CeLaH$_4$ (R$\bar{3}$m, #166), Sr substituting for Ce (SrCe), x_Sr = 25%
functional: LAK
remark: doubtful: the cells may be in different spin or electronic states, so their differences needn't come from the stated change
density of electronic states g(E) within roughly 0.4 eV on either side of the Fermi level: 0.325 states/eV per atom
spin polarization ratio near the Fermi energy: 18.89 %
M$_{tot}$ per cell: 3.889 μB
largest local magnetic moment (spin contribution): 1.062 μB

TaMoCN(11$\bar{2}$0) (P3m1, #156), t$_{film}$ = 5.9 Å
functional: DFT-PBE
surface formation energy: 2.41 J/m2

β-Bi$_2$Pd, As substituting for Bi (AsBi), -1.2% biaxial strain in the (001) plane, 1/18 doping
functional: PBE+D3(BJ)
unit-cell parameter a: 3.334 Å
c lattice constant: 12.75 Å
average of the 13 shortest interatomic distances from the doping site: 3.293 Å
lattice volume change on a per-atom basis: -0.941 %

ordered Mg$_{0.5}$Zn$_{0.5}$O (Cm, #8), Al substituting for Mg (AlMg) (site 1 of 2), 1/9 substitution
functional: DFT-r2SCAN
unit-cell parameter a: 5.625 Å
unit-cell edge length b: 9.746 Å
c lattice constant: 5.179 Å
average of the 4 shortest interatomic distances from the doping site: 1.794 Å
lattice volume change on a per-atom basis: 0.081 %

ordered AlSb$_{0.25}$P$_{0.25}$As$_{0.5}$ (Pm, #6), neutral antisite As on the P sublattice (AsP), 32-atom cell, chemical potentials of the pure elements
functional: DFT-PBE
E$_{form}$: 0.15 eV

Y4SO5 (P21212)
functional: DFT (LDA)
remark: doubtful: it includes the strain energy of another functional's geometry
heat of formation: -3.58 eV per atom

ordered Cd$_{0.5}$Mg$_{0.5}$Te (P3m1, #156), neutral Cd vacancy defect (VCd), supercell size: 36 atoms
functional: DFT-PBEsol
average outward displacement of the defect's nearest neighbors: -0.254 Å
max. displacement of host atoms: 0.306 Å

β-gallium sesquioxide(1 0 0) (C2/m, #12), t$_{film}$ = 11.8 Å
functional: HSE06@PBE
VBM depth below vacuum: 8.32 eV